DFT results

Calculations on Cs2NaLiSe2 (P-4m2) with r2SCAN meta-GGA yield a computed band gap of 2.87 eV. Calculations on the (010) facet of Sc2IrCoGa4 (Amm2) (6.1 Å slab) with HSE06 hybrid DFT yield a computed band gap of 0.00 eV. With HSE06+D3, we obtain for a sheet of Sn2TeSe6 (C2/m) (2 layers) a computed band gap of 0.93 eV. Calculations on Pb7Se6Te (C2/m) with HISS yield a computed band gap of 0.89 eV. Calculations on the (010) facet of InAlPSb (Cc) (8.5 Å slab) with HSE06 hybrid DFT yield a computed band gap of 1.68 eV. With HISS, we obtain for the (10-10) facet of YScSe2 (P-3m1) (9.9 Å slab) a computed band gap of 0.00 eV. Calculations on YBiS (P4/nmm) with SG4 yield a computed band gap of 0.00 eV. Calculations on the (010) facet of ordered CdS0.5Te0.5 (Pmc2_1) (22.5 Å slab) with DFT (PBEsol) yield a computed band gap of 0.64 eV. With sX-LDA, we obtain for ordered HfSi0.75Ge0.25 (Pm-3m) a computed band gap of 0.00 eV. Calculations on SnHfBr6 (C2/m) with r2SCAN+rVV10 yield a computed band gap of 2.52 eV. With TASK, we obtain for the (100) facet of AgSn2Bi (P2_1/m) (7.9 Å slab) a computed band gap of 0.00 eV. With DFT-LDA, we obtain for WRuB4 (P-6m2) a computed band gap of 0.00 eV. Calculations on the (110) facet of ordered Sr0.8Ca0.2O (I4/m) (11.3 Å slab) with r2SCAN meta-GGA yield a computed band gap of 2.67 eV. With r2SCAN+SOC, we obtain for the (001) facet of Zr6Zn5In (Immm) (19.6 Å slab) a computed band gap of 0.00 eV. With r2SCAN meta-GGA, we obtain for the (010) surface of AgCu5 (Cmmm) (21.9 Å film) a computed band gap of 0.00 eV. Calculations on a (100) thin film of BaTiNiAs2 (around 12 angstroms thick, outermost titanium swapped out for hafnium) with HSE06 hybrid DFT (remark: doubtful) yield a computed band gap of 0.56 eV. With DFT-LDA, we obtain for the (001) facet of Sc2Ti2Sn2N (I4/mmm) (14.7 Å slab) a computed band gap of 0.00 eV. With HSE03, we obtain for the (100) facet of KCaAs (P4/nmm) (12.7 Å slab) a computed band gap of 1.34 eV. Calculations on InAl4P2As3 (Cm) with HISS yield a computed band gap of 2.42 eV. With DFT (PBEsol), we obtain for Sr3CaPd4Cu2Ge6 (Cm) a computed band gap of 0.00 eV. With HSE06 hybrid DFT, we obtain for Na2TlNbO4 (I-42m) a computed band gap of 4.58 eV. With r2SCAN meta-GGA, we obtain for the (110) surface of MoCr (Pm-3m) (6.3 Å film) a computed band gap of 0.00 eV. Calculations on the (11-20) facet of Ti3MoC4 (R-3m) (6.1 Å slab) with HSEsol yield a computed band gap of 0.00 eV. With r2SCAN meta-GGA, we obtain for the (110) facet of LaYAgCu (F-43m) (7.6 Å slab) a computed band gap of 0.00 eV.